DFT-PBEsol gives tantalum mercury sulfide (TaHgS2) (space group R-3m, No. 166) a calculated band gap of 0.00 eV.
HSE03 predicts that a two-dimensional (2D) nanosheet of scandium iron chloride (ScFeCl6) has an ionization potential of 8.75 eV.
DFT-PBEsol predicts that In3AsSb2 (100) (space group I-4m2, No. 119) (9.1 Å slab) has a mean distance to the nearest neighbour of 2.725 Å, a distance between the film's outermost nuclei of 7.493 Å and a shortest distance between two atoms of 2.610 Å.
revPBE gives Zn2SO (110) (space group P4/mmm, No. 123) (4.7 Å slab) an electron affinity of 4.02 eV.
MACE-MPA-0 (machine-learned potential) gives barium scandium zirconium oxide (BaSc2ZrO6) (space group Pmc21, No. 26) a formation energy of -3.39 eV per atom.
vdW-DF-cx gives a (100)-oriented surface of Li2Sn5 intermetallic (space group P4/mbm, No. 127) (10.2 Å slab) a density of states within about 0.2 eV of the Fermi level of 0.424 states/eV per atom.
r2SCAN+D3(BJ)-ATM predicts that Si4CGe3 (010) (space group Cm, No. 8) (9.2 Å slab) (remark: doubtful: it includes the strain energy of another functional's geometry) has a surface energy of 1.16 J/m².
DFT-r2SCAN predicts that a two-dimensional (2D) nanosheet of indium gallium selenide (In3GaSe4) (remark: doubtful) has an electron affinity of 4.05 eV.